crystal; symmetry; case; functional; remark; electron work function [eV]
Al2Sn2Sr3(100) slab; Immm; 4.5 Å thick film; GGA-PBEsol; -; 2.95
Mo4Ta3; -; (001) slab, ≈11-Å-thick layer, film plane {100} in the underlying cubic frame; r²SCAN; -; 3.83
La2WMoC3; Cm; (010) surface, 5.1 Å film; HSE; -; 2.77
Ti3Ru4Al; I4/mmm; (100) surface, 10.7 Å film; GGA-PBEsol; -; 4.61
PtRh2V3(110) slab; P4/mmm; 7.6 Å thick film; optB88-vdW; -; 4.87
MoSi2Ta3(110) slab; Fmm2; 8.7 Å thick film; HSE12s+SOC; -; 3.99
SrLa4Pt4; -; (100) film, about 10 Å thick (on the ordered crystal's own axes); HISS; -; 2.98
Cu2MgMnS4(100) slab; I-42m; 13.3 Å thick film; GGA-PBEsol; -; 5.13
AuLaSi(11-20) slab; P-6m2; 6.5 Å thick film; MS1; -; 3.65
AuLiP2(010) slab; C2/m; 11.3 Å thick film; HSE; -; 4.99
BaAuSn; P-6m2; (11-20) surface, 4.9 Å film; SG4; -; 3.22
AlFe3Ge; -; (10-11) slab, film thickness ~8 Å, plane indexed on the ordered lattice; r²SCAN; doubtful; 4.66